First-principles data

cubic AlAs(110) on a rhombohedral BiFeO₃(112̄0) substrate | r2SCAN+rVV10 | work of separation 1.99 J/m² | shortest distance across 1.75 Å | interface dipole 0.34 eV
a-SiO₂/largely crystalline HfO₂ with a layer of (Dy,Y)O_x, Dy:Y = 50:50 | r2SCAN with HSE06's opening (remark: a learned potential made the glass; 4f levels left out) | calculated slab gap 4.997 eV
β-AlIn0.5Ga0.5O3/β-Al1.5In0.5O3 on β-Al1.5In0.5O3(001) | a dielectric-dependent hybrid+SOC | electron barrier from the first layer into the second 0.654 eV | calculated first layer's gap 5.141 eV | calculated second layer's gap 6.105 eV
R-3c PrAlO3(11-20) on C2/m SrBi2O4(100) | r2SCAN+rVV10 | work of separation 0.45 J/m² | shortest distance across 2.54 Å | interface dipole 1.02 eV
LaC₂ on an AlGaN₂(0001̄) substrate | r2SCAN with HSE06 band edges (remark: this method failed its lab check) | electron barrier 1.90 eV | hole barrier 2.29 eV
P in place of Si at the interface of C49-TiSi2(021) on Si(110), 1.19×10¹⁴ per cm² | r²SCAN (remark: the contact is strongly strained; the reference site may not be converged; an idealized interface; this method failed its lab check) | segregation energy (from the interior of Si) -1.13 eV | segregation energy (from the interior of C49-TiSi2) -0.61 eV | partition energy (inside C49-TiSi2 less inside Si) -0.52 eV
hexagonal BaAgSb(0001) on an InSe(0001) (P6₃/mmc) substrate | r2SCAN+rVV10 | work of separation 0.57 J/m² | shortest distance across 3.17 Å | interface dipole -2.96 eV
Fdd2 Sr3As4(010) on Fd-3m Si(100) | r2SCAN+rVV10 with HSE06 band edges | valence offset (film less substrate) -0.14 eV | conduction offset (film less substrate) -0.12 eV
cubic Ca₃PN(110) on a cubic Si(110) substrate | r2SCAN+rVV10 | work of separation 1.70 J/m² | shortest distance across 1.69 Å | interface dipole -3.25 eV
cubic HoTe(100) on a cubic InP(110) substrate | r2SCAN+rVV10 | shortest distance across 2.73 Å | interface dipole -1.22 eV
junction between AlAsP (P content 81.25%) and ZnCdS (Zn content 62.5%), coherently strained to (110)-oriented Al₀.₃₁₂₅Ga₀.₆₈₇₅P | HSE06+SOC | hole barrier from the first layer into the second 0.726 eV | calculated first layer's gap 2.020 eV | calculated second layer's gap 2.724 eV
ZrZn₂ on a Si(100) substrate | r²SCAN | interface energy 0.17 J/m²
cubic LiTl(110) on a cubic La₂Hf₂O₇(110) substrate | r2SCAN+rVV10 (remark: this method failed a lab check: work of separation) | work of separation 0.75 J/m²
MgF₂(110)–NiAl(110) interface | r2SCAN+rVV10 | spacing 2.12 Å
monoclinic ScAl₃N₄(010) on a hexagonal Ti(101̄1) substrate, which rearranged | r2SCAN+rVV10 (remark: this method missed its lab check) | electronic permittivity of the film along the normal 4.80
cubic CdO(100)/cubic Ca₂Ta₂O₇(100) interface | r2SCAN+rVV10 with HSE06 band edges | valence offset (film less substrate) -0.17 eV | conduction offset (film less substrate) -3.00 eV